Computed values

Formula & Case & Method & Remark & Result \\
\hline
ZB InP & C$_{\mathrm{P}}$-O$_{\mathrm{P}}$ pair, charge 0, Cs symmetry, local vibrational mode: the 4th highest of 6 & DFT (r2SCAN) & the structure may be metastable in r2SCAN & proportion of the vibrational mode's kinetic energy localised on the oxygen of the defect 0.91; angle between ⟨111⟩ and the displacement of the defect O atom 20 ° \\
hexagonal GaN & Be$_{\mathrm{Ga}}$-Si$_{\mathrm{Ga}}$ pair, charge 0, Cs symmetry, local vibrational mode: the 9th highest of 9, shared by the defect's Si and Be, in a phonon gap & DFT (r2SCAN) & - & proportion of the vibrational mode's kinetic energy localised on the beryllium of the defect 0.34; proportion of the vibrational mode's kinetic energy localised on the silicon of the defect 0.24; fractional contribution to the kinetic energy of the mode from one nitrogen atom located 1.76 Å from the defect silicon 0.09; fractional contribution to the kinetic energy of the mode from one nitrogen atom located 1.79 Å from the defect silicon 0.03; fractional contribution to the kinetic energy of the mode from one nitrogen atom located 1.78 Å from the defect silicon 0.03; vibration angle of the defect's Be atom with respect to the c-axis 12 ° \\